Relaxed structures from a DFT study of the gas-phase protolysis TaH2(NH2)Cp2 + NH3 → TaH(NH2)2Cp2 + H2

They can include metastable forms and fragments. Learned potentials proposed many of the starting structures.

A free molecule (10 C, 14 H, 1 N and 1 Ta atoms, singlet), relaxed in ωB97X-D3(BJ):
26
pbc="F F F"
Ta -0.045 0.294 -0.225
C 0.951 2 1.175
H 1.017 3.021 0.805
C -0.143 1.44 1.91
H -1.033 1.973 2.237
C 0.167 0.09 2.175
H -0.452 -0.605 2.737
C 1.46 -0.191 1.621
H 1.988 -1.143 1.672
C 1.948 1.003 1.055
H 2.883 1.115 0.514
C -2.202 -0.784 -0.467
H -3.121 -0.315 -0.123
C -1.639 -0.67 -1.781
H -2.03 -0.06 -2.592
C -0.513 -1.52 -1.844
H 0.149 -1.619 -2.7
C -0.307 -2.092 -0.572
H 0.488 -2.784 -0.298
C -1.379 -1.655 0.276
H -1.547 -1.97 1.302
H -0.391 1.717 -1.208
H -1.436 1.274 0.077
N 1.446 0.475 -1.658
H 2.211 -0.182 -1.732
H 1.529 1.19 -2.358

A free molecule (10 C, 14 H, 1 N and 1 Ta atoms, singlet), relaxed in ωB97X-D3(BJ):
26
pbc="F F F"
Ta -0.271 -0.009 0.171
C -0.711 -1.736 -1.481
H -0.892 -2.765 -1.178
C 0.553 -1.162 -1.792
H 1.507 -1.684 -1.773
C 0.339 0.189 -2.17
H 1.102 0.897 -2.488
C -1.053 0.456 -2.081
H -1.545 1.397 -2.319
C -1.697 -0.736 -1.66
H -2.756 -0.842 -1.441
C 2.111 -0.103 0.624
H 2.762 -0.759 0.05
C 1.447 -0.443 1.833
H 1.498 -1.399 2.348
C 0.73 0.701 2.27
H 0.072 0.745 3.134
C 0.941 1.744 1.336
H 0.538 2.752 1.402
C 1.794 1.245 0.312
H 2.16 1.814 -0.539
H -1.116 1.536 0.089
H -0.483 -1.592 0.919
N -2.021 -0.071 1.274
H -2.664 0.697 1.372
H -2.346 -0.873 1.788

A free molecule (10 C, 14 H, 1 N and 1 Ta atoms, singlet), relaxed in ωB97X-D3(BJ):
26
pbc="F F F"
Ta 0.1 0.252 -0.17
C 1.144 -1.434 1.225
H 0.945 -2.492 1.064
C 2.195 -0.688 0.625
H 2.936 -1.069 -0.073
C 2.123 0.637 1.122
H 2.752 1.467 0.809
C 1.033 0.718 2.024
H 0.731 1.6 2.583
C 0.427 -0.566 2.088
H -0.424 -0.835 2.711
C -1.765 0.268 -1.728
H -1.757 1.043 -2.491
C -2.311 0.395 -0.426
H -2.864 1.251 -0.046
C -2.033 -0.807 0.28
H -2.341 -1.029 1.3
C -1.314 -1.67 -0.587
H -0.971 -2.676 -0.357
C -1.148 -1.003 -1.833
H -0.656 -1.404 -2.716
H 1.13 -0.263 -1.506
H -0.539 1.751 0.504
N 0.75 1.884 -1.266
H 0.509 2.84 -1.065
H 1.347 1.83 -2.073

A free molecule (10 C, 15 H, 2 N and 1 Ta atoms, singlet), relaxed in ωB97X-D3(BJ):
28
pbc="F F F"
Ta -0.14 -0.06 -0.232
C -2.136 -0.48 1.088
H -2.782 -1.28 0.734
C -2.203 0.87 0.686
H -2.914 1.296 -0.017
C -1.135 1.565 1.32
H -0.908 2.622 1.191
C -0.452 0.65 2.159
H 0.42 0.87 2.772
C -1.043 -0.617 1.996
H -0.702 -1.544 2.449
C 1.497 1.461 -1.228
H 1.174 2.306 -1.83
C 1.724 1.468 0.173
H 1.585 2.322 0.832
C 2.161 0.173 0.558
H 2.407 -0.162 1.564
C 2.23 -0.622 -0.613
H 2.506 -1.672 -0.639
C 1.814 0.162 -1.71
H 1.699 -0.181 -2.735
H -0.808 1.2 -1.257
N 0.064 -2.184 0.013
H -0.837 -2.644 0.109
H 0.494 -2.639 -0.786
N -1.086 -0.81 -1.887
H -1.502 -0.27 -2.627
H -1.128 -1.798 -2.085

The products' complex (10 C, 17 H, 2 N and 1 Ta atoms, singlet), relaxed in ωB97X-D3(BJ):
30
pbc="F F F"
Ta -0.176 -0.36 0.254
C -0.5 -2.139 -1.386
H -0.804 -3.115 -1.015
C 0.839 -1.686 -1.547
H 1.731 -2.272 -1.334
C 0.798 -0.366 -2.063
H 1.657 0.263 -2.286
C -0.552 0.024 -2.153
H -0.912 1.005 -2.453
C -1.358 -1.079 -1.743
H -2.444 -1.092 -1.676
C 2.211 -0.027 0.647
H 2.937 -0.53 0.011
C 1.664 -0.548 1.848
H 1.91 -1.504 2.304
C 0.776 0.428 2.376
H 0.16 0.312 3.265
C 0.778 1.538 1.505
H 0.177 2.438 1.605
C 1.651 1.259 0.425
H 1.846 1.922 -0.415
H -0.032 3.635 -1.546
H 0.063 -1.955 0.945
N -1.764 -0.971 1.394
H -2.575 -0.392 1.551
H -1.823 -1.831 1.913
N -1.558 1.28 0.091
H -1.848 1.648 0.991
H -0.427 3.112 -1.148
H -2.425 1.003 -0.36
